an intermetallic V8Mo(100) slab (I4/mmm) (13.4 Å film) was studied in DFT-r2SCAN, where its mean NN distance equals 2.531 angstrom, its height difference between the highest and lowest nuclei in the film equals 11.66 angstrom and its minimum atomic pair distance r_min equals 2.451 angstrom.
the gold bismuth arsenide AuBiAs (P213) was studied in PBEsol+D3(BJ), where its N(E) within ~0.4 eV of E_F equals 0.442 states/eV per atom.
Within AM05, Ti4CrWGa4 (P4/m) is found to have a N(E) within ~0.4 eV of E_F of 0.681 states/eV per atom, a spin polarisation near the Fermi level of -17.31 % and a highest spin moment of any atom of 2.801 Bohr magnetons.
Within DFT-r2SCAN, LiO2Cl (P42/ncm) is found to have a reciprocal of the direction-averaged inverse hole effective mass of 4.739 m_0.
Neutral antisite silicon on the germanium sublattice in GeSi5 (P2/c) (48-atom cell, Ge-rich) was studied in DFT-HSE06 (remark: doubtful: it includes the strain energy of another functional's geometry), where its formation enthalpy equals -0.04 eV.
Zinc at the aluminum position in ordered Ga0.75Al0.25P0.75Sb0.25 (Amm2) (1 in 4) was studied in DFT-r2SCAN, where its substitutional energy equals 0.72 eV.
ordered Rb0.5Li0.5Cl (P4/nmm) was studied in DFT-HSE06, where its computed energy band gap equals 6.08 eV.
Within r2SCAN+rVV10, a neutral Tl vacancy (site 2 of 2) in Tl6SI4 (P4/mnc) (44-atom cell, from the pure elements) (remark: doubtful: a missing or small moment may come from starting with too little spin, or none) is found to have a formation enthalpy of 1.97 eV.
Sulfur at the tellurium position (site 2 of 3) in Cd3SeTe2 (P-4m2) (1 in 8) was studied in WC (remark: doubtful: it includes the strain energy of another functional's geometry), where its substitutional energy equals -0.62 eV.
Within DFT (LDA), chromium at the platinum position in Cr3Si-type Nb3Pt (1 in 8) (remark: doubtful: it includes the strain energy of another functional's geometry) is found to have a substitutional energy of 1.57 eV.
A 2D form of ScOI (C2/m) (2 layers) was studied in DFT (LDA), where its reciprocal of the direction-averaged inverse hole effective mass equals 0.468 m_0.
MgPtZn (F-43m) was studied in SevenNet-l3i5 (machine-learned potential), where its polycrystalline shear modulus in the Voigt-Reuss-Hill approximation equals 11.32 GPa, its E_VRH equals 32.66 GPa, its second-order elastic constant C11 equals 111.8 GPa, its second-order elastic constant C12 equals 85.45 GPa, its second-order elastic constant C44 equals 10.23 GPa and its Poisson's ratio (Voigt–Reuss–Hill average) equals 0.442.
Within r2SCAN+rVV10, Zn substituting for Tl in Tl2ReCl6 (Fm-3m) (1 in 8) (remark: not the ground state; doubtful) is found to have a M_tot per cell of 11 Bohr magnetons and a highest spin moment of any atom of 1.990 Bohr magnetons.
Within DFT-HSE06, a (11-20) slab of mercury zinc telluride Hg2ZnTe3 (P3m1) (4.5 Å film) is found to have an ionization potential of 5.62 eV.
Hg4TeSO8 (P2) was studied in r2SCAN+D3(BJ), where its a equals 6.420 angstrom, its b equals 4.565 angstrom, its c equals 8.525 angstrom, its volumetric mass density equals 7.247 g/cm³, its mean NN distance equals 1.817 angstrom and its interaxial angle β in the conventional cell equals 91.64 degrees.
CaMg3Zn8 (Cm) was studied in DFT-r2SCAN, where its a equals 9.052 angstrom, its b equals 5.226 angstrom and its c equals 9.117 angstrom.
an intermetallic RuIr3(11-20) slab (R-3m) (8.1 Å film) was studied in DFT-r2SCAN, where its N(E) within ~0.2 eV of E_F equals 1.190 states/eV per atom.
the manganese copper germanide Mn5CuGe2 (Amm2) was studied in DFT-r2SCAN, where its volumetric mass density equals 7.575 g/cm³, its mean NN distance equals 2.597 angstrom, its a equals 4.312 angstrom, its b equals 5.360 angstrom, its c equals 9.173 angstrom and its mean Mn–neighbor distance (12 nearest neighbors) equals 2.658 angstrom.
A neutral mercury vacancy (site 1 of 2) in Cd4Hg2Se5Te (P3m1) (48-atom cell, from the pure elements) was studied in DFT-HSE06 (remark: doubtful: it includes the strain energy of another functional's geometry), where its formation enthalpy equals 3.00 eV.
intermetallic Y2RuCo (Fm-3m) was studied in DFT-PBEsol, where its wavenumber of the lowest-lying optical phonon at the Brillouin zone centre (negative if imaginary) equals 142.3 cm^-1.
Zr substituting for Ti (site 2 of 3) in Ti7VC4 (R3m) (7.14% Zr) was studied in DFT-r2SCAN, where its N(E) within ~0.4 eV of E_F equals 0.594 states/eV per atom.
The (110) surface of RuIr4Co3 (P4/mmm) (3.7 Å film) was studied in DFT-PBEsol, where its surface formation energy equals 3.26 J/m2.
The (101) surface of Hf2Ni2Sn (P42/mnm) (9.7 Å film) was studied in HSE03, where its computed energy band gap equals 0.00 eV.
Within DFT-r2SCAN, a (010) slab of barium yttrium sulfide Ba2YS3 (about 13 Å thick (on the ordered crystal's own axes), with Se for the outermost S) is found to have an electron work function of 2.64 eV.
intermetallic Ti12ZnSn3 (Im-3m) was studied in DFT-PBEsol, where its N(E) within ~0.4 eV of E_F equals 1.354 states/eV per atom and its mixing energy relative to Ti3Sn and Ti3Zn in the Pm-3m structure equals -2.537 meV atom⁻¹.
Within PET-MAD-S 1.6 (machine-learned potential), Ti2GaC (R3m) is found to have a polycrystalline shear modulus in the Voigt-Reuss-Hill approximation of 95.94 GPa, an E_VRH of 232.9 GPa, a second-order elastic constant C11 of 274.6 GPa, a second-order elastic constant C12 of 71.38 GPa, a second-order elastic constant C13 of 69.03 GPa and a second-order elastic constant C33 of 253.1 GPa.
intermetallic SrIrRh2Ga4 (R-3m) was studied in PET-MAD-S 1.6 (machine-learned potential), where its polycrystalline shear modulus in the Voigt-Reuss-Hill approximation equals 48.06 GPa, its E_VRH equals 124.4 GPa, its second-order elastic constant C11 equals 202.7 GPa, its second-order elastic constant C12 equals 87.17 GPa, its second-order elastic constant C13 equals 60.18 GPa and its second-order elastic constant C33 equals 123.1 GPa.
Within DFT-HSE06, indium at the aluminum position in calcium aluminum silicide Ca3Al2Si2 (C2/m) (1 in 10) is found to have a N(E) within ~0.4 eV of E_F of 0.236 states/eV per atom.
Within PET-OMat-S (machine-learned potential), iron at the rhodium position (site 2 of 2) in RhSi3As2 (P1) (1 in 6) is found to have a substitutional energy of 1.20 eV.
Within DD-r2SCANH, gamma-Mg2SiO4 is found to have a computed maximum bandgap in the neighbourhood of the Fermi energy of 9.204 eV and a computed ε(lowest unoccupied) − ε(highest occupied) of 9.204 eV. When Mg2SiO4 (forsterite, Pnma) is measured, the band gap is 8.7 eV (300 K, normal-incidence specular reflectance).
an intermetallic TaRuCoZn(110) slab (F-43m) (4.2 Å film) was studied in r2SCAN+rVV10, where its computed energy band gap equals 0.00 eV.
NbCrPt6 (P4/mmm) was studied in PBEsol+DMFT, where its largest screened d-shell local moment in the paramagnetic phase equals 4.044 Bohr magnetons and its max. instantaneous d moment equals 4.177 Bohr magnetons.